Computed values

Calculations on a (11-20)-oriented Ra2AsI surface (R-3m, rhombohedral) (9.8 Å slab) with r²SCAN yield an IP of 3.00 eV.

With r²SCAN, we obtain for a (001)-oriented MgCuP surface (P4/nmm, tetragonal) (18.3 Å slab) an IP of 2.95 eV.

With HSE12s, we obtain for a (001)-oriented CaSnF6 surface (Fm-3m, cubic) (4.2 Å slab) an IP of 11.16 eV.

With PBEsol+D3(BJ), we obtain for the (110) surface of Sr2Si (Pnma) (8.6 Å film) an IP of 1.41 eV.